DFT results

Si(111), with one H on each top Si atom, etch step (*Si)SiHF2 → *SiF + SiHF(g) (SiHF leaving), 1.15 nm² cell | HSE06-D3(BJ)//r²SCAN+rVV10 (remark: r2SCAN+rVV10 missed its lab check on barriers; the products lie above the transition state; the saddle covers only part of the step; the saddle may be that of another motion) | activation energy 2.51 eV | overall activation barrier including product desorption (maximum energy increase from any state to a subsequent one) 2.98 eV
hydroxylated (101) surface of α-cristobalite SiO2, 4.9 OH nm⁻², all single silanols, reaction O-SiMe3* + O3 → O-SiMe2(OOOMe)* (oxidant's insertion; following O-H* + SiMe3(NMe2) → O-SiMe3* + HNMe2; the grafted Si is bonded to one O of the surface), 1.63 nm² cell | r²SCAN+rVV10 (remark: not checked against measurements; one determinant describes ozone poorly) | forward reaction barrier from the adsorbed state 0.98 eV | transition-state energy relative to the separated reactants 0.61 eV | activation energy of the reverse reaction 3.76 eV | overall barrier height, largest energy difference between any state and a later, higher one 0.98 eV